{"compound": "3C-SiC", "space_group": "F-43m", "system": "vacancy of Si, 3C polytype, charge +1, spin 1/2, about C2v symmetry, nucleus: Si with 4 C at 1.86 to 1.90 Å, 3.72 Å from the atom with the most spin, mean of 4 alike", "method": "hybrid DFT (HSE06)", "remark": "a lower, rearranged state exists; the state is in doubt; may be spin-contaminated; the isotropic part lacks core polarization", "weakest principal silicon-29 hyperfine coupling [MHz]": -11.6, "median-magnitude eigenvalue of A(²⁹Si) [MHz]": -11.9, "silicon-29 hyperfine interaction along the principal axis of strongest coupling [MHz]": -13.7}
{"compound": "clean rhodium (111) surface", "system": "reaction CoCp(CO)2 → Co(C5H5)(CO)* + CO* (dissociative adsorption), 0.99 nm² simulation cell", "method": "rev-vdW-DF2//r2SCAN+rVV10", "remark": "r2SCAN+rVV10 missed its lab check on barriers; its electronic state is in doubt; r2SCAN+rVV10's magnetism here may be an artefact", "activation energy with respect to the adsorbed reactant [eV]": 0.06, "transition-state energy relative to the separated reactants [eV]": -2.76, "ΔE‡_rev [eV]": 0.67}
{"compound": "wurtzite AlN", "system": "Clᵢ diffusion, path: the lowest for long-range travel, charge +1", "method": "DFT (r2SCAN)", "remark": "a rival form or path lies close; it may have changed its form; not checked against measurements", "migration energy at +2% biaxial strain in the (001) plane [eV]": 1.269}
{"compound": "a-InGaZnO (In:Ga:Zn = 1:3:2)", "system": "O atom (bonded to 1 In, 1 Ga and 2 Zn; 2.75 Å from the defect) at interstitial H (charge -1; as a hydroxyl; nearest metals Zn at 2.4 Å, Zn at 2.5 Å, Zn at 2.8 Å, In at 2.9 Å and Ga at 2.9 Å)", "method": "DFT (r2SCAN)", "remark": "not checked against measurements; a learned potential made the glass; metals trap two of the electrons, and in HSE06 such forms are almost never as stable as charge +1; without the cell's charged background, about 0.2 eV higher per unit of positive charge; with the core hole its sign may differ", "initial-state ΔBE(O 1s) vs. the O mean in the defect-free film [eV]": -0.10, "initial-state ΔBE(O 1s) vs. the same atom without the defect [eV]": 0.09}
{"compound": "reaction Ti(N(CH3)2)2Cl2* → Ti(N(CH3)2)2Cl* + Cl* on Al-terminated γ-TiAl(110)", "method": "harmonic transition-state theory on rev-vdW-DF2", "remark": "this method missed its lab check on barriers", "log10 of the rate constant of the forward reaction in s⁻¹ at 200 °C": 7.4, "log10 of the rate constant of the forward reaction in s⁻¹ at 300 °C": 8.5, "log10 of the rate constant of the forward reaction in s⁻¹ at 400 °C": 9.2, "log10 kb (s⁻¹ per site, unit coverages) at 300 °C": 8.6, "log10 of the reaction probability per gas-surface collision at 300 °C": 0.0}
{"compound": "first intermediate in the aqueous cleavage of the Ge-O bond of GeCl3-OGeH3 (a cluster model of GeO2) by HF with H3O⁺", "system": "3 further explicit waters, etchant at 1 mol/L, its parts already together, associative path; at this point: adduct", "method": "ωB97M-V/SMD//B3LYP-D4", "Ge-O WBO (bond to leaving group)": 0.70, "central Ge atomic charge (IAO) [e]": 1.30, "IAO partial charge of the leaving oxygen atom [e]": -0.86, "bond order (Wiberg) of the new Ge–F linkage": 0.43}
{"compound": "Zr-substituted wurtzite AlN (cation-site fraction 6.25%) with compensating cation vacancies (cation-site fraction 2.08%)", "system": "film orientation (0001), +3% biaxial strain, single quasi-random Al₄₄Zr₃N₄₈ supercell, mono-domain", "method": "r2SCAN+rVV10", "remark": "this method missed its lab check", "effective thin-film piezoelectric coefficient d33,f (substrate-clamped, along the surface normal) [pm/V]": 11.78}
{"compound": "amorphous InGaZnO₄ with 6.9 OH groups/nm²", "system": "C atom (bonded to H, N and C; one of 2 alike) of intact adsorbed pyridine, surface coverage 0.86 nm⁻²", "method": "r2SCAN+rVV10", "remark": "one small patch, and a learned potential made the glass; the surface is metastable, as it has a lower form; a bond of the surface opens", "carbon–hydrogen bond length [Å]": 1.09, "carbon–nitrogen bond length [Å]": 1.34, "bond length d(C-C) [Å]": 1.38, "height z (z = 0 at the top heavy atom of the adsorbate-free surface) [Å]": 1.1}
{"compound": "InP", "space_group": "F-43m, cubic", "system": "under uniaxial compression along [110], all other stress components relaxed", "method": "DFT (r2SCAN)", "ε_trans along [001] at ε_axial = −0.8% [%]": 0.4, "ε_trans along [001] at ε_axial = −2% [%]": 1.1, "ε_trans along [001] at ε_axial = −4% [%]": 2.1, "ε_trans along [001] at ε_axial = −6% [%]": 3.1, "ε_trans along [001] at ε_axial = −8% [%]": 4.0, "ε_trans along [001] at ε_axial = −10% [%]": 4.9}
{"compound": "Hf₀.₅Zr₀.₅O₂:Sc (Pca2₁, 12.5% cation-site substitution, 3.12% of O sites vacant for charge balance)", "system": "(001) epitaxial film, 0% biaxial strain, alloy modeled by one Hf₁₄Zr₁₄Sc₄O₆₂ SQS", "method": "DFT (LDA)", "remark": "not checked against measurements; the polar phase is strongly distorted", "cell parameter a [Å]": 5.142, "b [Å]": 5.006, "c [Å]": 5.033}
{"compound": "gas-phase reaction BiMe2(hmds) → BiMe2 + hmds", "system": "hmds: bis(trimethylsilyl)amido", "method": "a collision-limit estimate on PBE0-D3(BJ)", "remark": "not checked against measurements", "log10 of the upper limit to the high-pressure-limit rate constant (s⁻¹) at 200 °C": -6.0, "log10 of the upper limit to the high-pressure-limit rate constant (s⁻¹) at 300 °C": -1.4, "log10 of the upper limit to the high-pressure-limit rate constant (s⁻¹) at 400 °C": 1.9}
{"compound": "slab model of the orthorhombic Pca21 ZrO₂ (101) surface (free-standing, 8 cation layers)", "system": "1 by 2 cell, polar axis c, positive face gains 1 F⁻ and negative face has as many O swapped out for F per 74 Å² cell", "method": "r2SCAN+rVV10", "remark": "not checked against measurements", "average bond length d_avg in cation layer 7 counted from the face on the positive side of the polarization [Å]": 2.134, "average bond length d_avg in cation layer 8 counted from the face on the positive side of the polarization [Å]": 2.078}
{"compound": "a-InGaZnO (In:Ga:Zn = 3:1:2)", "system": "O atom (bonded to 2 In, 1 Ga and 1 Zn; 3.30 Å from the defect) at an O vacancy holding one H (charge -1; as H on metal; the missing O was bonded to 3 In and 1 Zn; nearest metals In at 1.7 Å, In at 2.1 Å, In at 2.5 Å, In at 2.7 Å and Zn at 3.7 Å)", "method": "DFT (r2SCAN)", "remark": "such values missed their lab check; a learned potential made the glass; it may ionize in a larger cell; metals trap two of the electrons, and in HSE06 such forms are almost never as stable as charge +1", "oxygen-17 quadrupolar coupling C_Q [MHz]": 3.18, "quadrupolar asymmetry parameter ηQ": 0.63}
{"compound": "H at an interstitial site in amorphous In-Ga-Zn oxide (In:Ga:Zn = 3:1:1 at. ratio)", "system": "168-atom cell, configuration 1", "method": "HSE06 (relaxed in HSE06)", "remark": "a learned potential made the glass; the activation energy is too high, to judge by measurements", "Em (long-range, from the deepest site), q = +1 [eV]": 1.29}
{"compound": "a shorted capacitor of polar (Pca21) Hf0.5Zr0.5O2 (001) between RhAl(110) electrodes", "system": "8 cation planes thick, ordered alloy, CsCl-type RhAl strained to fit the film, abrupt single-domain model, polarization counted from cubic fluorite, planes counted from the interface that the polarization points away from", "method": "r2SCAN+rVV10", "remark": "not checked against measurements", "out-of-plane polar cation–anion displacement in cation layer 2 [Å]": 0.30, "out-of-plane polar cation–anion displacement in cation layer 3 [Å]": 0.32, "out-of-plane polar cation–anion displacement in cation layer 4 [Å]": 0.32, "out-of-plane polar cation–anion displacement in cation layer 5 [Å]": 0.32, "out-of-plane polar cation–anion displacement in cation layer 6 [Å]": 0.33, "out-of-plane polar cation–anion displacement in cation layer 7 [Å]": 0.34}
{"compound": "alpha-quartz SiO₂", "space_group": "P3₂21, trigonal", "system": "C_Si, lowest-energy configuration for each charge state", "method": "hybrid DFT (HSE06)", "remark": "not checked against measurements", "relaxation volume of the defect with charge +1, electron chemical potential at the VBM [Å3]": -16.4, "relaxation volume for q = +1, EF at the CBM [Å3]": 0.5}
{"compound": "slab model of the orthorhombic Pca21 HfO₂ (001) surface (free-standing, 12 cation layers)", "system": "polarization along c, 1 OH⁻ adsorbed on the positive surface and 1 H⁺ on the negative surface per 26 Å² cell", "method": "one-shot HSE06 on r2SCAN+rVV10 orbitals and geometries", "remark": "not checked against measurements; rough, as the bare film leaves this phase", "reaction energy relative to the bare film per pair of charges added to the surfaces, with uptake of H₂O (negative if favorable) [eV]": -0.613}
{"compound": "Si adsorbed on Pd(100)", "system": "silicon in the energetically favored site, area density 1.6 nm⁻²", "method": "r2SCAN+rVV10 on rescaled rev-vdW-DF2 geometries", "remark": "the same calculation in rev-vdW-DF2 missed its lab check on pure metals", "adsorption energy (Si taken from solid Si, negative if exothermic) [eV]": -2.43}
{"compound": "an adlayer of atomic Zn on Ru(0001)", "system": "1.02 nm² cell", "method": "optB88-vdW//rev-vdW-DF2", "remark": "not checked against measurements; lies above a mixture of thinner and denser layers in rev-vdW-DF2", "E_ads per adsorbate at 3.9 nm⁻² (average, negative = bound) [eV]": -1.64, "E_ads per adsorbate at 5.9 nm⁻² (average, negative = bound) [eV]": -1.65, "E_ads per adsorbate at 7.9 nm⁻² (average, negative = bound) [eV]": -1.69, "E_ads per adsorbate at 9.8 nm⁻² (average, negative = bound) [eV]": -1.70, "E_ads per adsorbate at 11.8 nm⁻² (average, negative = bound) [eV]": -1.74, "E_ads per adsorbate at 13.8 nm⁻² (average, negative = bound) [eV]": -1.77}
{"compound": "perovskite polymorph of SrZrO₃", "system": "epitaxial (001) film at -3% misfit strain, P21/m symmetry, apc ≤ bpc, single-domain state at 0 K, strain held fixed", "method": "DFT-PBEsol", "remark": "not checked against measurements", "effective dielectric constant perpendicular to the film plane over a ±1 MV/cm field range": 59.1, "change in out-of-plane polarization from 0 to 1 MV/cm [μC/cm2]": 5.14, "stored energy density at an out-of-plane field of 1 MV/cm [J/cm³]": 2.49}
{"compound": "pristine GaAs(110)", "system": "C atom (in C2H5; bonded to 3 H and C) of reacted ZnEt2 (split into C2H5Zn (on As) and C2H5 (on Ga)), surface coverage 0.74 nm⁻²", "method": "HSE06 ΔSCF on r2SCAN+rVV10 geometries", "remark": "not checked against measurements; other products may be lower", "core-level C 1s binding-energy shift (relative to C bonded to 3 H and C in gaseous ZnEt2) [eV]": -1.09}
{"compound": "otherwise H-covered Si(001)-2×1 with rebonded SB steps", "system": "reaction SiHCl3(g) → SiHCl2* + Cl* (dissociative adsorption) at the two atoms of the upper terrace's last dimer (bare Si and bare Si), 4.73 nm² cell", "method": "transition-state theory on RPBE//r2SCAN+rVV10", "remark": "r2SCAN+rVV10 missed its lab check on barriers; a bare dimer is flat rather than buckled in some state", "log10 r (r in s⁻¹ per free site), from the gas phase at 1 Torr and 400 °C": -2.7, "log10 r (r in s⁻¹ per free site), from the gas phase at 1 Torr and 600 °C": -1.7, "log10 r (r in s⁻¹ per free site), from the gas phase at 1 Torr and 800 °C": -1.1, "log10 r (r in s⁻¹ per free site), from the gas phase at 1 Torr and 1000 °C": -0.7}
{"compound": "t-phase ZrO₂ (space group P42/nmc) with 3.12 cation% Y and 3.12 cation% Ta", "system": "fully relaxed, single Zr₃₀YTaO₆₄ SQS", "method": "DFT-PBEsol", "remark": "the same calculation in r2SCAN+rVV10 missed its lab check", "energy difference from the polar Pca2_1 phase, E − E(Pca2_1) [meV per formula unit]": 23.7}
{"compound": "NH₂NH on Cl/Mo(110) at an Cl precoverage of 5.3 atoms/nm²", "system": "periodic surface cell of 1.12 square nanometres", "method": "optB88-vdW//rev-vdW-DF2", "remark": "the same calculation in rev-vdW-DF2 missed its lab check on clean surfaces; the layer rearranges into a higher form than its reference, and a lower one may exist", "formation energy (reference species: NH₃(g), H₂(g)) [eV]": 0.03, "change in adsorption energy relative to the clean surface (positive = weaker binding) [eV]": 0.43}